Simulation summary

Ni4MnGe3O12(0001) surface (space group R-3, no. 148) by r2SCAN+U => surface energy 1.05 J/m²
HgTe (mercury telluride) (space group P3_221, no. 154), (10-12) surface plane by r2SCAN+rVV10 => surface energy 0.32 J/m²
Ge(SeO3)(TeO3) (space group P2_13, no. 198), (111) surface plane by r2SCAN+rVV10 => surface energy 0.97 J/m²
ZrZnSi (space group Pnma), (112) surface by r²SCAN => surface energy 1.55 J/m²
Lu-Pd compound Lu2Pd (space group I4/mmm, no. 139), (107) surface plane by r2SCAN+rVV10 => surface energy 1.30 J/m²
Cu7S4 (space group P-43m), (111) surface by r²SCAN => surface energy 0.29 J/m²
Nb4C3Bi2(0001) surface (space group P-3m1, no. 164) by r²SCAN => surface energy 0.06 J/m²
Be11Al2Si11P24(100) surface (space group P1, no. 1) by r²SCAN (remark: may be polar) => surface energy 1.45 J/m²
WB4 (tungsten boride) (space group R-3m, no. 166), (01-12) surface plane by r2SCAN+rVV10 => surface energy 3.12 J/m²
HgZn2Si3As6(110) surface (space group Pna2_1, no. 33) by r²SCAN => surface energy 0.60 J/m²
Ca6RhCu5As6 (calcium rhodium copper arsenide) (space group P-62m, no. 189), (0001) surface plane by r²SCAN => surface energy 1.15 J/m²
CuCd2InSe4 (copper cadmium indium selenide) (space group Cm, no. 8), (31-3) surface plane by r2SCAN+rVV10 => surface energy 0.48 J/m²
Ta2WAu2C2 (tantalum tungsten gold carbide) (space group R3m, no. 160), (0001) surface plane by r²SCAN => surface energy 1.27 J/m²
Cs3Sc8Zr4O8N8(0001) surface (space group R-3m, no. 166) by r2SCAN+rVV10 => surface energy 0.38 J/m²
Y-Rh compound YRh3 (space group P6_3/mmc, no. 194), (20-23) surface plane by r²SCAN => surface energy 2.02 J/m²
Sr4Be4Ge19 (strontium beryllium germanide) (space group I-43m, no. 217), (321) surface plane by r²SCAN (remark: may be polar) => surface energy 1.00 J/m²
InCl (indium chloride) (space group I-42m, no. 121), (112) surface plane by r2SCAN+rVV10 => surface energy 0.24 J/m²
TlInSe2 (space group P63/mmc), (10-13) surface by r2SCAN+rVV10 => surface energy 0.47 J/m²
Hf9Ta7N24 (hafnium tantalum nitride) (space group P2, no. 3), (111) surface plane by r²SCAN => surface energy 1.41 J/m²
OsIr2 (space group Cmcm), (010) surface by r2SCAN+rVV10 => surface energy 3.35 J/m²
ordered In0.75Ga0.25P(001) surface (space group P-4m2, no. 115) by r2SCAN+rVV10 => surface energy 1.08 J/m²
Pb3Sc4O12 (lead scandium oxide) (space group R3, no. 146), (3-1-21) surface plane by r²SCAN => surface energy 0.96 J/m²
Cs3WAsSe3(011) surface (space group Pnma, no. 62) by r²SCAN => surface energy 0.17 J/m²
Mg5Zn14AlO(OH)20F19 (space group P1), (011) surface by r²SCAN (remark: perhaps lowered by a distortion) => surface energy 0.73 J/m²
AgIr(SO4)2(101) surface (space group C2/m, no. 12) by r²SCAN => surface energy 0.57 J/m²
ReAlSi (space group P4/nmm), (102) surface by r²SCAN => surface energy 2.62 J/m²
MgGa2GeN4(100) surface (space group Pmn2_1, no. 31) by r²SCAN => surface energy 1.94 J/m²
Hf2S (hafnium sulfide) (space group P6_3/mmc, no. 194), (10-13) surface plane by r2SCAN+rVV10 => surface energy 1.78 J/m²
Mo2MnSi2 (molybdenum manganese silicide) (space group P4/mbm, no. 127), (201) surface plane by r²SCAN => surface energy 2.03 J/m²
Sr2CoTaO6 (strontium cobalt tantalum oxide) (space group P6_3/mmc, no. 194), (10-13) surface plane, without spin polarization by r²SCAN (remark: may be polar) => surface energy 1.66 J/m²
Sr6MgTh6F30 (strontium magnesium thorium fluoride) (space group R-3, no. 148), (4-3-11) surface plane by r2SCAN+rVV10 => surface energy 0.75 J/m²
Cs12Ag5BiCuV5Te24(01-1) surface (space group P1, no. 1) by r2SCAN+rVV10 => surface energy 0.24 J/m²